Computed values

O9 Te4 (R-3), substitutional Ag impurity at the Te site (6-fold site), 1 in 8 by MS2 (remark: doubtful: the moment doesn't fit the electron count, so bands are partly filled on this k-mesh) => net spin magnetic moment per cell 0.556 μB, largest local spin magnetic moment μ_spin 0.041 μB